Calculated properties

DFT (PBEsol) gives a random distribution of In on the Rh sublattice of Rh (Fm-3m) (defect-to-lattice-site ratio 12.0:100) a typical distance from In to the nearest In of 2.90 Å, a typical distance from In to the nearest Rh of 2.69 Å and a typical distance from Rh to the nearest Rh of 2.63 Å.